{"formula": "sulvanite-type Cu3TaS4", "sg": "P-43m", "xc": "PBEsol", "E_f [eV atom⁻¹]": -0.63}
{"formula": "Ta₄FeCu₃", "sg": "P4/mmm", "xc": "LDA", "remark": "doubtful: it includes the strain energy of another functional's geometry", "E_f [eV atom⁻¹]": 0.08}
{"formula": "Sn₃Si₂C₃", "sg": "Fmm2", "xc": "OFR2", "E_f [eV atom⁻¹]": 0.58}
{"formula": "MnCo₃Ni₁₂", "sg": "P4/mmm", "xc": "PBEsol", "E_f [eV atom⁻¹]": -0.01}
{"formula": "C₇H₆N₄S₃", "sg": "P-1", "xc": "rVV10", "remark": "doubtful: the cell isn't fully relaxed", "E_f [eV atom⁻¹]": 0.05}
{"formula": "Ag₂HgSnS₂Se₂", "sg": "P1", "case": "P1 ordering, 67% unlike pairs", "xc": "PBEsol", "E_f [eV atom⁻¹]": -0.20}
{"formula": "Hf₂WS₂Se₄", "sg": "Cm", "xc": "HSE06+D3(BJ)", "remark": "doubtful: it includes the strain energy of another functional's geometry", "E_f [eV atom⁻¹]": -1.13}
{"formula": "Hf₂ZrSn₂Se₁₀", "sg": "P-3m1", "xc": "r2SCAN", "remark": "doubtful: it includes the strain energy of another functional's geometry", "E_f [eV atom⁻¹]": -1.11}
{"formula": "Ga4NP2As", "sg": "Cm", "xc": "PBEsol+D3", "remark": "doubtful: it includes the strain energy of another functional's geometry", "E_f [eV atom⁻¹]": -0.35}
{"formula": "BiAsSe₂Te", "sg": "R-3m", "xc": "LDA", "remark": "doubtful: it includes the strain energy of another functional's geometry", "E_f [eV atom⁻¹]": -0.15}
{"formula": "NbWTa₂Te₈", "sg": "Pmm2", "xc": "PET-OMat-S (machine-learned potential)", "remark": "doubtful: it includes the strain energy of another functional's geometry", "E_f [eV atom⁻¹]": -0.30}
{"formula": "KNdSe₂", "sg": "R-3m", "xc": "r2SCAN", "remark": "not the ground state; doubtful: the cell isn't fully relaxed", "E_f [eV atom⁻¹]": -2.07}
{"formula": "LiAuZn₂Ge", "sg": "I4mm", "xc": "r2SCAN", "E_f [eV atom⁻¹]": -0.18}
{"formula": "K₂HfTaO₆", "sg": "P4/mmm", "xc": "MS-PBEl", "E_f [eV atom⁻¹]": -2.52}
{"formula": "PtB", "sg": "I4₁/amd", "xc": "MACE-MPA-0 (machine-learned potential)", "remark": "doubtful: it relaxed to a cell whose proportions differ from the given one's by over 8%", "E_f [eV atom⁻¹]": 0.12}
{"formula": "La₉Mn₂Sn₃", "sg": "P-3m1", "xc": "r2SCAN", "E_f [eV atom⁻¹]": -0.36}
{"formula": "ordered Cd₀.₂₅Hg₀.₇₅S", "sg": "P-43m", "xc": "rSCAN", "remark": "doubtful: it includes the strain energy of another functional's geometry", "E_f [eV atom⁻¹]": -0.40}
{"formula": "Ag₅GaAs", "sg": "P4/mmm", "xc": "r2SCAN", "E_f [eV atom⁻¹]": 0.08}
{"formula": "PbCd4Te5", "sg": "Imm2", "xc": "PET-MAD-S 1.6 (machine-learned potential)", "E_f [eV atom⁻¹]": -0.51}
{"formula": "Pd₃InSn₂Sb₆", "sg": "R-3", "xc": "AM05", "remark": "doubtful: it includes the strain energy of another functional's geometry", "E_f [eV atom⁻¹]": -0.22}
{"formula": "Fe3GeO4", "sg": "I-42m", "xc": "PBEsol", "remark": "not the ground state", "E_f [eV atom⁻¹]": -0.80}
{"formula": "RbKZnS", "sg": "F-43m", "xc": "r2SCAN", "E_f [eV atom⁻¹]": -0.59}
{"formula": "La₂GaO₂", "sg": "I4/mmm", "xc": "MACE-MPA-0 (machine-learned potential)", "E_f [eV atom⁻¹]": -2.50}
{"formula": "SrZn5P4", "sg": "P-3m1", "xc": "optB86b-vdW", "remark": "doubtful: it includes the strain energy of another functional's geometry", "E_f [eV atom⁻¹]": -0.38}